Simulation summary

formula & space group & case & theory & remark & result \\
\hline
Ir5In2Sn5 & I4mm & Zn substituting for In, 1 in 6 & r²SCAN & - & lattice parameter a 8.578 Å; lattice parameter c 6.445 Å; average nearest-neighbor distance at the 10-coordinate dopant site 2.954 Å; relative change in volume per atom -0.749 % \\
tetragonal LaGa3Al & I4mm, tetragonal & neutral native aluminum interstitial, 25-atom supercell & r2SCAN+SOC & - & electronic density of states near the Fermi level (within about 0.4 eV) 0.409 states/eV per atom \\
anti-B-sesquioxide-type Mg3N2(100) slab & C2/m, monoclinic & t_film = 15.3 Å & TASK & - & conduction band minimum below the vacuum level 2.2 eV \\
MgHfAs2 & R3m & Se substituting for As (site 1 of 2), 1 in 32 & GGA-PBEsol & - & energy of substitution -0.8 eV \\
orthorhombic Ba6Mg5Ag(100) slab & Cmmm, orthorhombic & t_film = 9.0 Å & N12 & - & electronic density of states near the Fermi level (within about 0.2 eV) 1.180 states/eV per atom \\
RbKZn2P2 & P-3m1 & (11-20) surface, 6.1 Å film & HSE & - & calculated lowest direct band-gap energy E_dir 1.786 eV \\
orthorhombic Pb2Sn2Se3Te & Amm2, orthorhombic & - & r2SCAN+rVV10 & - & lattice parameter a 8.774 Å; unit-cell parameter b 4.325 Å; lattice parameter c 12.07 Å; density ρ 7.367 g/cc; mean nearest-neighbor separation 2.816 Å; average distance from Pb to its 5 nearest neighbors 3.070 Å \\
rhombohedral Sc2Ni3Sn2 & R3m, rhombohedral & neutral nickel monovacancy (11-fold site), 28-atom supercell, elemental reference states & AM05 & doubtful: it includes the strain energy of another functional's geometry & E_f 0.9 eV \\
tetragonal Y2Sc2CSb2 & I4/mmm, tetragonal & - & PET-MAD-S 1.6 (machine-learned potential) & without LO-TO splitting & top zone-centre optical mode 455 1/cm \\
MnCoNi2 & I4/mmm & (100) surface, 5.2 Å film & r²SCAN & - & electronic density of states near the Fermi level (within about 0.2 eV) 0.696 states/eV per atom; degree of spin polarisation around E_F -53.95 %; largest local spin magnetic moment μ_spin 3.961 μ_B \\
trigonal TiTaGe & P31m, trigonal & neutral tantalum monovacancy, 27-atom supercell, elemental reference states & GGA-PBEsol & - & E_f 2.3 eV \\
monoclinic In2Ga4SeS5 & Cm, monoclinic & - & rev-vdW-DF2 & - & V/N 24 Å³/atom \\
tetragonal BaZn2AlSn(100) slab & I4mm, tetragonal & t_film = 9.2 Å & PET-MAD-S 1.6 (machine-learned potential) & - & surface energy σ 0.8 J m-2 \\
orthorhombic MnPd3PtZn3 & Pmmm, orthorhombic & - & PBEsol+DMFT & - & highest long-lived on-site d-electron moment in the paramagnetic (PM) phase 3.979 μ_B; maximum instantaneous local moment of a d shell 4.065 μ_B \\
Pd2TeSe6 & P-31m & - & LDA & - & calculated band-gap energy 0.0 eV \\
beta-CuCNS & R3m & In substituting for Cu, 1 in 8 & HSE & - & energy of substitution 1.0 eV \\
ZrIrCo4 & F-43m & Zn substituting for Co, 1 in 16 & MACE-MPA-0 (machine-learned potential) & - & energy of substitution 0.0 eV \\
2H-NbS2 & P63/mmc & - & mTASK & - & electronic density of states near the Fermi level (within about 0.4 eV) 0.651 states/eV per atom \\
orthorhombic Ag4Zn8Ga & Pmm2, orthorhombic & cadmium dopant on a silver site (site 3 of 4), x_Cd = 25% & HSE & - & electronic density of states near the Fermi level (within about 0.4 eV) 0.217 states/eV per atom \\
monoclinic Sr2MgPt2Sn3(010) slab & Cm, monoclinic & t_film = 11.1 Å & HSE & - & work function Φ 3.7 eV \\
orthorhombic Ga5Al2N7 & Imm2, orthorhombic & - & PET-OMat-S (machine-learned potential) & - & formation energy from the elements -0.8 eV/atom \\
monoclinic Rb4AuICl2 & P2/m, monoclinic & - & GGA-PBEsol & - & calculated width of the largest electronic gap close to E_F 3.235 eV; calculated electronic gap between occupied and empty levels 3.235 eV \\
orthorhombic Rb2Co2NiS4(110) slab & Fmmm, orthorhombic & t_film = 9.8 Å & r²SCAN & - & conduction band minimum below the vacuum level 3.3 eV \\
Ti4SnTe8 & F-43m & (001) surface, 5.6 Å film & GGA-PBEsol & - & net magnetic moment μ 0.0 Bohr magnetons per atom \\